{"compound": "orthorhombic TaTiAl6 intermetallic", "space_group": "No. 65", "method": "LDA", "remark": "doubtful: it includes the strain energy of another functional's geometry", "formation energy referenced to the I4/mmm phases of TiAl3 and TaAl3 [meV/atom]": -5.970}